Compound; Symmetry; Theory; Remark; Result
Tl2Pb3ThTe6; C2/m, no. 12; r2SCAN+rVV10; -; "calculated smallest valence-to-conduction band separation at the same k-point 1.54 eV; calculated band-gap energy (incl. SOC) 0.61 eV"
SrZnOS; P212121; hybrid DFT (HSE06); -; "calculated smallest valence-to-conduction band separation at the same k-point 3.97 eV; calculated band-gap energy (incl. SOC) 3.96 eV"
NaNiGaF6; P4_2nm, no. 102; r2SCAN+U; -; calculated smallest valence-to-conduction band separation at the same k-point 5.36 eV
SrAg2S2; P-3m1, no. 164; hybrid DFT (HSE06); -; "calculated smallest valence-to-conduction band separation at the same k-point 1.85 eV; calculated band-gap energy (incl. SOC) 1.84 eV"
ZrTeS; P63mc; hybrid DFT (HSE06); -; "calculated smallest valence-to-conduction band separation at the same k-point 0.82 eV; calculated band-gap energy (incl. SOC) 0.00 eV"
KMo2(P2O7)2; P-1; r2SCAN+U; -; calculated smallest valence-to-conduction band separation at the same k-point 1.04 eV
C7H7LaN2O8; P-1, no. 2; hybrid DFT (HSE06); -; "calculated smallest valence-to-conduction band separation at the same k-point 4.46 eV; calculated band-gap energy (incl. SOC) 4.42 eV"
DyCuW2O8; P-1, no. 2; hybrid DFT (HSE06); 4f levels left out; "calculated smallest valence-to-conduction band separation at the same k-point 2.57 eV; calculated band-gap energy (incl. SOC) 2.33 eV; calculated smallest direct gap including spin–orbit coupling (SOC) 2.52 eV"
ZnHfN2; P3m1, no. 156; hybrid DFT (HSE06); -; "calculated smallest valence-to-conduction band separation at the same k-point 3.73 eV; calculated band-gap energy (incl. SOC) 3.30 eV; calculated smallest direct gap including spin–orbit coupling (SOC) 3.68 eV"
CaGeSiO5; C2/c, no. 15; hybrid DFT (HSE06); -; "calculated smallest valence-to-conduction band separation at the same k-point 5.87 eV; calculated band-gap energy (incl. SOC) 5.73 eV"
cobalt orthotitanate (Co2TiO4); Imma, no. 74; GW (G0W0@r2SCAN); -; "calculated smallest valence-to-conduction band separation at the same k-point 1.76 eV; calculated band-gap energy (incl. SOC) 1.47 eV; absolute energy difference between the majority- and minority-spin VBMs 0.05 eV; CBM splitting between the two spin channels 0.14 eV; quasiparticle renormalization factor Z at the VBM 0.63; quasiparticle weight at the conduction band minimum 0.68"
SrCaHfSnO6; F-43m, no. 216; DFT (r2SCAN); -; "calculated smallest valence-to-conduction band separation at the same k-point 4.67 eV; calculated band-gap energy (incl. SOC) 4.66 eV"